Simulation summary

According to rSCAN, zirconia (R-3m) has a theoretical band gap of 4.3 eV. Measurements on ZrO2 (phase not stated) find a band gap of 5.8 eV (indirect).
At the PBEsol+SOC level, PbCuPt2O6 (Cmmm) (at the lattice parameters of PbPdPt2O6) (remark: doubtful: the average over energy may be far from the value at the Fermi level itself, and can even change the other way) shows a density of states within about 0.2 eV of the Fermi level of 0.523 states/eV per atom.
According to TASK, WMo2Ni2 (I4mm) ([001] axis strained uniaxially by -1.6%) has a density of states within about 0.2 eV of the Fermi level of 0.297 states/eV per atom.
According to HSE06 hybrid DFT, Ga4AlAs3Sb2 (Imm2) has a theoretical smallest direct gap of 1.008 eV.
According to N12, Hg4Zn3Te7 (R3m) (ordering with R3m symmetry, 29% of pairs unlike) (remark: doubtful: it includes the strain energy of another functional's geometry) has an energy of formation of -0.2 eV per atom.
At the SevenNet-0 (machine-learned potential) level, beta1-Cu3Al (Fm-3m) (ε_biax = -1.5% in the (110) plane) shows an energy relative to the unstrained cell of 3.263 meV/atom and a mean in-plane stress, positive in tension of -2.952 GPa.
At the SCAN+rVV10 level, YWF6 (Fm-3m) shows a density of states within about 0.2 eV of the Fermi level of 1.709 states/eV per atom.
At the PET-OMat-S (machine-learned potential) level, Ni2CuSn2 (P3m1) shows an energy of formation of -0.2 eV per atom.
According to r2SCAN+rVV10, Nb6FeSb2 (P-62m) has a volume of 18 Å³ per atom.
According to PET-OMAD-S (machine-learned potential), Ti2Al3InN6 (P1) has a bulk modulus of 178 GPa.
At the RPA@PBEsol level, Fe3CoPdNi (P4mm) (remark: doubtful: it includes the strain energy of another functional's geometry) shows an energy of formation of 0.0 eV per atom.
At the HSE06+D3 level, MgSn2O3 (C2/m) (-3% biaxial strain in the (001) plane) shows a lattice constant a of 9.522 Å, a lattice constant b of 5.225 Å, a lattice constant c of 8.176 Å, a density of 5.414 g/cm³, a mean distance to the nearest neighbour of 2.045 Å and a shortest distance from Mg to its first shell of neighbours of 1.989 Å.
At the B3PW91 level, Rb2PbHfSe4 (P1) (remark: doubtful: it includes the strain energy of another functional's geometry) shows an energy relative to the P2/m order of -8.186 meV/atom.
At the r2SCAN meta-GGA level, Sr6SnSiNF (F-43m) shows a shear modulus (Hill average) of 34.77 GPa, a Young's modulus (Hill average) of 81.93 GPa, an elastic constant C11 of 90.04 GPa, an elastic constant C12 of 18.64 GPa and an elastic constant C44 of 34.16 GPa.
At the r2SCAN meta-GGA level, Ti2Co3Ge (P63/mmc) (remark: doubtful: it includes the strain energy of another functional's geometry) shows an energy of formation of -0.4 eV per atom.
At the HSE06 hybrid DFT level, BaSrAgAs (F-43m) shows a volume of 31 Å³ per atom.